DFT-r2SCAN run on Ni4Co4Ga3O16 (space group #115) finished: net magnetic moment μ = 0.00 Bohr magnetons per atom
DFT-r2SCAN run on MnCo7 (space group #225) finished: net magnetic moment μ = 1.98 Bohr magnetons per atom
DFT-r2SCAN run on YSc2Mo4Ge2Si2 (space group #71) finished: net magnetic moment μ = 0.00 Bohr magnetons per atom
vdW-DF-cx run on Nd2NI3 (space group #12) (remark: 4f moments left out) finished: net magnetic moment μ = 0.00 Bohr magnetons per atom
DFT-r2SCAN run on Ni6GeAs2 (space group #189) finished: net magnetic moment μ = 0.00 Bohr magnetons per atom
DFT-r2SCAN run on Al5O3N3 (space group #157) finished: net magnetic moment μ = 0.00 Bohr magnetons per atom
DFT-r2SCAN run on Hf3NbFe4Sn4 (space group P-43m) finished: net magnetic moment μ = 0.58 Bohr magnetons per atom
r2SCAN+rVV10 run on Na3Zn2AuO3 (space group #189) finished: net magnetic moment μ = 0.00 Bohr magnetons per atom
r2SCAN+rVV10 run on HgSn7S8 (space group #26) finished: net magnetic moment μ = 0.00 Bohr magnetons per atom
r2SCAN+rVV10 run on KTeO3 (space group #225) finished: net magnetic moment μ = 0.00 Bohr magnetons per atom
r2SCAN+rVV10 run on Ti2CCl2 (space group #166) finished: net magnetic moment μ = 0.00 Bohr magnetons per atom
DFT-HSE06 run on Cu2HgSnSe2S2 (space group #5) finished: net magnetic moment μ = 0.00 Bohr magnetons per atom
DFT-r2SCAN run on BiRuS (space group #14) finished: net magnetic moment μ = 0.00 Bohr magnetons per atom
r2SCAN+rVV10 run on Y2Pt2O7 (space group Fd-3m) finished: net magnetic moment μ = 0.00 Bohr magnetons per atom
DFT-HSE06 run on MgNiZrTi3O10 (space group #2) finished: net magnetic moment μ = 0.00 Bohr magnetons per atom
DFT-r2SCAN run on BaPbGaTaO6 (space group #216) finished: net magnetic moment μ = 0.00 Bohr magnetons per atom